* SrAl2P2 (P63/mmc), neutral Al interstitial, 40-atom cell, from the pure elements: DFT-LDA (remark: doubtful: it includes the strain energy of another functional's geometry) defect formation energy 1.3 eV
* Hf4NbZn5 (P4/mmm), neutral Nb-on-Zn antisite defect (NbZn) (site 2 of 3), 40-atom cell, from the pure elements: PET-OMAD-S (machine-learned potential) defect formation energy 0.1 eV
* AgGeAsO5 (C2/c), neutral H interstitial (H_i), 32-atom cell, from the pure elements: DFT (PBEsol) defect formation energy 0.3 eV
* Ag3GeS4 (Pmn21), neutral S vacancy (VS) (site 2 of 3), 32-atom cell, from the pure elements: hybrid DFT (HSE06) (remark: doubtful: it includes the strain energy of another functional's geometry) defect formation energy -0.1 eV
* γ-Ni31Si12, neutral Si vacancy (VSi) (site 5 of 5), 43-atom cell, Si-rich: AM05 (remark: doubtful: it includes the strain energy of another functional's geometry) defect formation energy 3.1 eV
* In6Ga2Se7S (P3m1), neutral S-on-Ga antisite defect (SGa) (next to 1 In and 3 S), 48-atom cell, from the pure elements: r2SCAN+rVV10 defect formation energy 1.8 eV
* ZnAl2SnO6 (R3), neutral Zn-on-Al antisite defect (ZnAl) (site 2 of 2), 40-atom cell, from the pure elements: mBEEF (remark: doubtful: it includes the strain energy of another functional's geometry) defect formation energy 6.4 eV
* PdGeTe (P213), neutral Pd-on-Te antisite, 24-atom cell, from the pure elements: DFT (PBEsol) defect formation energy 1.5 eV
* Hf3MnN (Cmcm), neutral Hf vacancy (VHf) (site 1 of 2), 30-atom cell, from the pure elements: DFT (r2SCAN) (remark: doubtful: the cells may be in different spin or electronic states, so their differences needn't come from the stated change) defect formation energy 2.3 eV
* Pd3NiGe4 (Pm), neutral Pd vacancy (VPd) (site 3 of 3), 32-atom cell, from the pure elements: DFT-LDA (remark: doubtful: it includes the strain energy of another functional's geometry) defect formation energy 2.0 eV
* Pb7S3Se4 (C2/m), neutral Se-on-S antisite defect (SeS) (site 2 of 2), 28-atom cell, from the pure elements: PET-OMat-S (machine-learned potential) defect formation energy 0.0 eV
* Ca3Mg4La (P4/mmm), neutral Mg vacancy (next to 4 Ca and 4 La), 32-atom cell, from the pure elements: DFT (PBEsol) defect formation energy 1.1 eV
* Hf3S3Se2Te, neutral S-on-Se antisite defect (SSe) (site 1 of 2) in a sheet, 27-atom cell, from the pure elements: DFT (r2SCAN) defect formation energy -0.4 eV
* Hf6Zr2N (Fm-3m), neutral Hf vacancy (VHf), 36-atom cell, from the pure elements: TPSS (remark: doubtful: it includes the strain energy of another functional's geometry) defect formation energy 3.0 eV
* Ag10In3SnSb2 (Pm), neutral Ag vacancy (VAg) (site 1 of 10), 32-atom cell, from the pure elements: SevenNet-0 (machine-learned potential) defect formation energy 0.3 eV
* La3PdIn11 (P4/mmm), neutral La vacancy (12-fold site), 30-atom cell, from the pure elements: PET-OMAD-S (machine-learned potential) defect formation energy 2.4 eV